DFT results

compound  space group  system  method  result
SnSiO4  Cmmm, No. 65  +0.8% [100] uniaxial strain  rigid-ion Morse (force field)  E_strained − E_unstrained 0.618 meV atom⁻¹; uniaxial stress (+ tensile, − compressive) 2.445 GPa
Zn5MgO6  Cm, No. 8  -3% [100] uniaxial strain  MACE-MPA-0 (machine-learned potential)  E_strained − E_unstrained 3.948 meV atom⁻¹; uniaxial stress (+ tensile, − compressive) -3.351 GPa
MoS2 (moly disulfide)  -  2D slab, in-plane strain: -1%, biaxial  DFT (PBEsol)  E_strained − E_unstrained 3.039 meV atom⁻¹; average in-plane stress σ_2D (+ tensile, − compressive) -1.488 N/m
Co8Nb2TaTi  R3m, No. 160  -1.5% equibiaxial strain in (0001)  MACE-MPA-0 (machine-learned potential)  E_strained − E_unstrained 6.083 meV atom⁻¹; mean biaxial stress (tension positive) -5.257 GPa
CdCa3O4  Cmmm, No. 65  ε = -1.5% along [100], all other strain components zero  PET-OMAD-S (machine-learned potential)  E_strained − E_unstrained 1.903 meV atom⁻¹; uniaxial stress (+ tensile, − compressive) -3.087 GPa
Fe2CoNi2  I4mm  -2.4% uniaxial strain along [001]  MEAM (force field)  E_strained − E_unstrained 2.699 meV atom⁻¹; uniaxial stress (+ tensile, − compressive) -3.085 GPa
Ag2PbO2 (silver plumbite)  C2/c, No. 15  -3% equibiaxial strain in (001)  CHGNet 0.3.0 (machine-learned potential)  E_strained − E_unstrained 2.618 meV atom⁻¹; mean biaxial stress (tension positive) -0.714 GPa
Al2NP  R3m, No. 160  -0.5% [11-20] uniaxial strain  PBE+D3  E_strained − E_unstrained 0.158 meV atom⁻¹; uniaxial stress (+ tensile, − compressive) -0.721 GPa
SnTiBa2O6  P4/mmm, No. 123  +0.5% equibiaxial strain in (001)  DFT (PBEsol)  E_strained − E_unstrained 0.564 meV atom⁻¹; mean biaxial stress (tension positive) 1.579 GPa
SnHf3O8  Pmm2, No. 25  ε = +2% along [100], all other strain components zero  PET-OMAD-S (machine-learned potential)  E_strained − E_unstrained 4.654 meV atom⁻¹; uniaxial stress (+ tensile, − compressive) 6.631 GPa
trigonal Te  P3221  +0.5% uniaxial strain along [1-100]  r2SCAN+D4  E_strained − E_unstrained 0.020 meV atom⁻¹; uniaxial stress (+ tensile, − compressive) 0.082 GPa
Na3Ag3O2I2  P-4m2  -2% biaxial strain in the (001) plane  MACE-MPA-0 (machine-learned potential)  E_strained − E_unstrained 2.962 meV atom⁻¹; mean biaxial stress (tension positive) -1.160 GPa
GaEuO3  C2/m, No. 12  +1.6% [100] uniaxial strain  PET-OMat-S (machine-learned potential)  E_strained − E_unstrained 1.170 meV atom⁻¹; uniaxial stress (+ tensile, − compressive) 1.596 GPa
Zn3AuMn4  P4/mmm, No. 123  -0.5% [100] uniaxial strain  MACE-MPA-0 (machine-learned potential)  E_strained − E_unstrained -0.006 meV atom⁻¹; uniaxial stress (+ tensile, − compressive) 0.031 GPa
AlGaSc2O6  P-6m2, No. 187  +1.5% biaxial (10-10) strain at constant perpendicular cell length  DFT (PBEsol)  E_strained − E_unstrained 6.024 meV atom⁻¹; mean biaxial stress (tension positive) 6.293 GPa
Ni2PAs  C2/m, No. 12  +1.6% equibiaxial strain in (100)  SevenNet-l3i5 (machine-learned potential)  E_strained − E_unstrained 4.553 meV atom⁻¹; mean biaxial stress (tension positive) 3.377 GPa
TiMg2GeO6  R3, No. 146  +1% biaxial (0001) strain at constant perpendicular cell length  MACE-MPA-0 (machine-learned potential)  E_strained − E_unstrained 2.818 meV atom⁻¹; mean biaxial stress (tension positive) 4.272 GPa
WMo3Se8  Pmm2, No. 25  +1.5% biaxial (010) strain at constant perpendicular cell length  CHGNet 0.3.0+D3(BJ) (machine-learned potential)  E_strained − E_unstrained 5.486 meV atom⁻¹; mean biaxial stress (tension positive) 2.875 GPa
Mo3WS8  Imm2, No. 44  [100], [001] shear strain component = +5.4%  PET-OMat-S+D3(BJ) (machine-learned potential)  E_strained − E_unstrained 13.01 meV atom⁻¹; shear stress σ_s 4.430 GPa
CsCl-type ZrCu  -  -1.5% equibiaxial strain in (111)  PET-OMat-S (machine-learned potential)  E_strained − E_unstrained 4.441 meV atom⁻¹; mean biaxial stress (tension positive) -2.706 GPa
Pd2CoMn  Pmmm, No. 47  +0.5% [001] uniaxial strain  MACE-MPA-0 (machine-learned potential)  E_strained − E_unstrained 0.183 meV atom⁻¹; uniaxial stress (+ tensile, − compressive) 0.804 GPa
Si3Ge3N8  R3, No. 146  +4.5% [0001] uniaxial strain  DFT (r2SCAN)  E_strained − E_unstrained 28.49 meV atom⁻¹; uniaxial stress (+ tensile, − compressive) 19.10 GPa
CuPt  P3m1, No. 156  +0.75% equibiaxial strain in (0001)  MEAM (force field)  E_strained − E_unstrained 1.373 meV atom⁻¹; mean biaxial stress (tension positive) 2.127 GPa
In4Ga2PAs5  C2  +0.75% biaxial strain in the (001) plane  SevenNet-0 (machine-learned potential)  E_strained − E_unstrained 0.630 meV atom⁻¹; mean biaxial stress (tension positive) 0.495 GPa
ZnAgPt2  Pmmm, No. 47  -1% equibiaxial strain in (100)  PET-MAD-S 1.6 (machine-learned potential)  E_strained − E_unstrained 1.950 meV atom⁻¹; mean biaxial stress (tension positive) -2.068 GPa
hafnon (hafnium(IV) silicate)  -  ε = +3.6% along [100], all other strain components zero  PET-MAD-S 1.6 (machine-learned potential)  E_strained − E_unstrained 16.93 meV atom⁻¹; uniaxial stress (+ tensile, − compressive) 13.11 GPa
AuPd2  Immm, No. 71  [100], [010] shear strain component = +6.75%  PET-MAD-S 1.6 (machine-learned potential)  E_strained − E_unstrained 14.48 meV atom⁻¹; shear stress σ_s 4.359 GPa
Ni2Co4MoTa  Amm2, No. 38  -0.8% equibiaxial strain in (010)  EAM (force field)  E_strained − E_unstrained 0.843 meV atom⁻¹; mean biaxial stress (tension positive) -1.352 GPa
NbTaC2  P-6, No. 174  -3% biaxial (10-10) strain at constant perpendicular cell length  PET-OMAD-S (machine-learned potential)  E_strained − E_unstrained 45.26 meV atom⁻¹; mean biaxial stress (tension positive) -21.26 GPa
marcasite-type iron diselenide  -  +1% equibiaxial strain in (010)  SevenNet-l3i5 (machine-learned potential)  E_strained − E_unstrained 1.884 meV atom⁻¹; mean biaxial stress (tension positive) 1.812 GPa
HfTiCrN3  P3m1, No. 156  +2% biaxial (0001) strain at constant perpendicular cell length  SevenNet-0 (machine-learned potential)  E_strained − E_unstrained 17.12 meV atom⁻¹; mean biaxial stress (tension positive) 12.68 GPa
Al2In4P3As3  Pmm2, No. 25  -1% equibiaxial strain in (001)  PET-OMat-S (machine-learned potential)  E_strained − E_unstrained 1.440 meV atom⁻¹; mean biaxial stress (tension positive) -0.901 GPa